First-principles data

| compound | system | functional | remark | result |
|---|---|---|---|---|
| unsupported slab model of β-Ga2O3(001) built from 6 cation layers of the C2/m crystal | indexed on a 12.2 × 3.0 × 5.8 Å cell, 2×1 cell, with 2 × (O replaced by NH) on each face per 37 Å² cell | r²SCAN+rVV10 | not checked against measurements | mean effective coordination number CN_eff for cation plane 1 from the top surface and its counterpart from the bottom surface 3.9; mean effective coordination number CN_eff for cation plane 2 from the top surface and its counterpart from the bottom surface 4.6; mean effective coordination number CN_eff for cation plane 3 from the top surface and its counterpart from the bottom surface 4.9 |
| gas-phase dissociative ionization e⁻ + TiCpF2 → TiF2 + Cp⁺ + 2 e⁻ | - | B2GP-PLYP-D3(BJ)//ωB97X-D3(BJ) | not checked against measurements | minimum energy thermochemically required for the reaction at 0 K 12.39 eV |
| gas-phase reaction Ba(hfac)2 + H2O → Ba(OH)(hfac) + Hhfac | hfac: hexafluoroacetylacetonato | PBE0-D3(BJ) | not checked against measurements | ΔH_rxn at 298 K 129.0 kJ mol⁻¹; reaction entropy at a temperature of 298 K and a pressure of 1 bar 48 J/(mol K) |
| interstitial F at the Σ5 (310)[001] symmetric tilt grain boundary in fluorite CoSi2 | one impurity atom per 0.89 nm² | RPBE | not checked against measurements | E_seg,min (bulk interstitial reference in CoSi2, negative = bound) -2.45 eV |
| wurtzite gallium(III) nitride | interstitial O atom, spin state with total moment 1 μB for defect charge -1 and 0 μB for defect charge -2, metastable form of the defect at charge -1 | HSE06 | one charge is never the lowest (negative U); the carrier changes its orbital on the way; such barriers missed their lab check, and real ones can be far lower | classical e⁻ capture barrier (CCD curve crossing, q_initial = -1) 0.02 eV; E_b (Marcus), electron capture, q = -1 0.07 eV; Marcus-theory energy barrier to hole capture, initial charge -2 0.21 eV |
| polar orthorhombic ZrO2 (space group Pca2₁) | epitaxial constraint: polar phase (001), biaxial strain +1%, orientation chosen by lowest energy for this phase | r²SCAN | not checked against measurements | smallest pseudocubic lattice constant 5.046 Å; intermediate pseudocubic lattice parameter 5.123 Å; largest pseudocubic lattice parameter 5.339 Å |
| single Cl_ad on clean NiSi(010) (standard Pnma setting, b shorter than a and c) | - | transition-state theory on RPBE with r²SCAN+rVV10's prefactor | the same calculation in r2SCAN+rVV10 missed its lab check on barriers; probably depends on the cell's size; the thin slab distorts; the surface is metastable, as it has a lower form | single-path hopping rate in the most favorable direction at 25 °C 73000 s⁻¹; single-path hopping rate in the most favorable direction at 100 °C 2.5e+06 s⁻¹; single-path hopping rate in the most favorable direction at 250 °C 1.4e+08 s⁻¹; single-path hopping rate in the most favorable direction at 400 °C 1.3e+09 s⁻¹ |
| polar Pca2₁ phase of ZrO2 with 12.5 cat.% Ga and F on 6.25% of anion sites | σ = 0, Zr28Ga4O60F4 SQS (one configuration), monodomain, direction 1 = longest axis, direction 3 = +P defined from the fluorite structure | LDA | not checked against measurements; functionals disagree widely | d33,f piezo coefficient of a clamped thin film (c-axis direction) -4.84 pm/V |
| a free-standing (101) film of 8 cation layers cut from polar orthorhombic (Pca21) Hf0.5Zr0.5O2 | polar axis c, Hf and Zr in alternate planes, 1×2 cell, with 3 × (OH⁻ added on the positive face and H⁺ added on the negative face) per 74 Å² cell | r²SCAN+rVV10 | not checked against measurements | layer-averaged cation Bader charge (cation layer 1, numbered from the positive face of the polarisation) 2.62 e; layer-averaged cation Bader charge (cation layer 2, numbered from the positive face of the polarisation) 2.66 e; layer-averaged cation Bader charge (cation layer 3, numbered from the positive face of the polarisation) 2.67 e; layer-averaged cation Bader charge (cation layer 4, numbered from the positive face of the polarisation) 2.67 e; layer-averaged cation Bader charge (cation layer 5, numbered from the positive face of the polarisation) 2.67 e; layer-averaged cation Bader charge (cation layer 6, numbered from the positive face of the polarisation) 2.66 e |
| aqueous cleavage of the Sn-O bond of Sn(OH)3-OIn(OH)2(H2O) (a cluster model of an oxide of In, Ga, Zn or Sn, such as IGZO or ITO) by water | +3 explicit H2O, pure H2O, hydrolysis | ωB97M-V/SMD//B3LYP-D4 | this method missed its lab check; the metal has fewer neighbors than in many solids, so may react far more easily than its film; the metal may hold too few waters; ωB97M-V's barriers on metals are below measured ones; forms with a further bridge, which can be much lower, were left out | contribution of the gas-phase electronic energy to Δ‡G at T = 25 °C 59.6 kJ mol⁻¹; solvation part of ΔG_act (continuum model, T = 25 °C) -10.1 kJ mol⁻¹; zero-point correction to the Gibbs free energy barrier at 25 °C 0.2 kJ mol⁻¹; thermal enthalpy component of the free energy barrier at 25 °C -2.4 kJ mol⁻¹; entropic component of the activation free energy (−TΔS, 25 °C) 4.0 kJ mol⁻¹ |
| a-InGaZnO4 | In atom (bonded to 5 O at 2.03 to 2.22 Å), pristine, quenched model 1 | HSE06 on r²SCAN geometries | such values missed their lab check, which had only other elements; a learned potential made the glass | quadrupole coupling constant C_Q of ¹¹⁵In 199 MHz |
| wurtzite aluminum nitride | Fe dopant on an Al site, lowest-energy configuration for each charge state | r²SCAN | not checked against measurements | lowest eigenvalue of the elastic dipole tensor in charge state -1, with the Fermi level at the VBM (positive for lattice expansion) -0.2 eV; intermediate principal value of the force dipole tensor (elastic dipole, positive for dilation of the crystal) in the -1 charge state, E_F at the valence band top 9.8 eV; maximum eigenvalue of the elastic dipole tensor P_ij for q = -1 and E_F = E_VBM (positive = expansive) 9.8 eV |